Q: What does r2SCAN on HSE06 geometries give for Zr on Hf's site next to interstitial O in monoclinic HfO2 (P21/c) (charge -1, spin 1/2, about C1 symmetry, nucleus: Hf with 8 O at 2.06 to 2.31 Å, 2.1 Å from the atom with the most spin) (remark: this charge is never the stable one)?
A: The Voronoi spin population of the atom is -0.014 electrons.